formula & symmetry & case & functional & remark & result \\
\hline
BiSbTe3 & P2/m & Ti on Sb's site, an ordered alloy & r²SCAN+rVV10 with HSE06 band edges & an unsure finite-size correction; spin-orbit coupling matters here, and is left out; less sure for a partly filled d or f shell; this method missed its lab check & charge-state transition level (+/0) referenced to the VBM 0.37 eV; charge-state transition level (+/0) under the CBM 0.24 eV \\
4H-carborundum & - & $\mathrm{P_{Si}}$-$\mathrm{S_{C}}$ complex, energetically preferred configuration in each charge state & DD-r²SCAN & the pair may not be bound; not checked against measurements & charge-state transition level (3+/2+) referenced to the VBM 1.38 eV; pressure coefficient of the (+3/+2) charge transition level with respect to the valence band edge 7 meV/GPa; pressure coefficient of E$_{C}$ − ε(+3/+2) -4 meV/GPa \\
monoclinic hafnium dioxide & P2$_{1}$/c, #14 & $\mathrm{La_{Hf}}$-$\mathrm{Zr_{Hf}}$ complex, M$_{tot}$ = 3 μ_B at q = +2, M$_{tot}$ = 2 μ_B at q = +1 & DD-r²SCAN & the host itself traps this carrier about as well & charge-state transition level (2+/+) referenced to the VBM 0.72 eV; charge-state transition level (2+/+) under the CBM 5.86 eV \\
zincblende cadmium(II) sulfide & - & point defect $\mathrm{Fe_{i}}$ & DD-RSH-CAM & a lower state may be missing; less sure for a partly filled d or f shell; a charge may not be stable; this method missed its lab check & charge-state transition level (3+/2+) referenced to the VBM 0.23 eV; charge-state transition level (3+/2+) under the CBM 2.45 eV \\
2H-molybdenum(IV) telluride & P6$_{3}$/mmc, #194 & point defect $\mathrm{Ba_{Mo}}$ & r²SCAN+rVV10 with HSE06 band edges & not converged with the cell's size; a charge may not be stable & charge-state transition level (0/−) referenced to the VBM 0.34 eV; charge-state transition level (0/−) under the CBM 0.85 eV \\
substitutional point defect Y_B in an unsupported h-BN monolayer & - & - & HSE & such values missed their lab check & charge-state transition level (+/0) referenced to the VBM -0.47 eV; defect level ε(+1/0) with respect to the vacuum level -7.04 eV \\
beta-gallia & C2/m, #12 & point defect $\mathrm{P_{O}}$, on the O site with 4 Ga neighbours at a mean 2.01 Å, and after taking an electron on the O site with 3 Ga neighbours at a mean 1.87 Å, net spin 0 μB at charge +7 and 1 μB at charge +6 & HISS & it has rearranged away from the named sites; the same atoms are lower as another defect; one charge is never the lowest (negative U); an unsure charge correction; this method missed its lab check & charge-state transition level (7+/6+) referenced to the VBM 2.33 eV; charge-state transition level (7+/6+) under the CBM 3.06 eV \\
gallium aluminum arsenide (Ga$_{7}$AlAs$_{8}$) & F-43m, #216 & point defect $\mathrm{Ru_{Ga}}$, ordered compound, not a random alloy, Wyckoff site 4a, 4 × As at d$_{avg}$ = 2.46 Å & r²SCAN with HSE06 band edges & spin-orbit coupling matters here, and is left out; less sure for a partly filled d or f shell & charge-state transition level (+/0) referenced to the VBM 0.73 eV; charge-state transition level (+/0) under the CBM 0.75 eV; charge-state transition level (0/−) referenced to the VBM 1.32 eV; charge-state transition level (0/−) under the CBM 0.16 eV \\